Simulation summary

Task: estimate the r2SCAN result for In2AgHf [#123].
Answer: average Bader volume of Hf 18.6 Å³, average Bader volume of Ag 19.7 Å³ and average Bader volume of In 22.0 Å³

Q: What does r2SCAN give for InPd4Ca2Si3 [#115]?
A: The average Bader volume of Ca is 13.6 Å³, the average Bader volume of Pd is 22.0 Å³, the average Bader volume of In is 19.1 Å³ and the average Bader volume of Si is 17.0 Å³.

Task: estimate the r2SCAN+rVV10 result for AgLaSrS3 [#12].
Answer: average Bader volume of Ag 21.3 Å³, average Bader volume of Sr 19.2 Å³, average Bader volume of La 20.5 Å³ and average Bader volume of S 29.2 Å³

Task: estimate the r2SCAN result for Sn4In3MgSr2 [#115].
Answer: average Bader volume of Sr 23.7 Å³, average Bader volume of Mg 9.9 Å³, average Bader volume of In 29.0 Å³ and average Bader volume of Sn 39.6 Å³